Calculated properties

[PBEsol] V₂Mn₄GeSi [P4/mmm], neutral antisite vanadium on the Ge sublattice, 32-atom supercell, referenced to the pure elements: formation energy E_f = -0.11 eV
[r2SCAN] BaRuO₄ [I4₁/a] (remark: not the ground state): calculated E_gap = 0.82 eV
[PET-OMat-S (machine-learned potential)] CdHg₂Se₂Te [Cmc2₁]: enthalpy of formation = -0.30 eV per atom
[PBEsol] Mn5CoNi4 [P4/m]: density of states within about 0.4 eV of the Fermi energy = 0.763 states/eV per atom, spin polarization near the Fermi level = -16.69 %, maximum local spin moment = 3.446 μB
[LDA] TaPt₃Se₆Te₂ [P3m1], neutral antisite Te on the Pt sublattice (site 3 of 3), 36-atom supercell, referenced to the pure elements (remark: doubtful: it includes the strain energy of another functional's geometry): formation energy E_f = 1.37 eV
[PBEsol] SrYAgSe3 [P21/m]: volume per atom = 25.3 Å^3/atom
[BEEF-vdW] MgY₂Ag [Fm3̄m], neutral Ag self-interstitial, supercell of 32 atoms: density of states within about 0.4 eV of the Fermi energy = 1.034 states/eV per atom
[r2SCAN] ScAuZnIn [F4̄3m], (1 1 0) surface, 9.4 Å thick layer: surface energy = 0.95 J/m2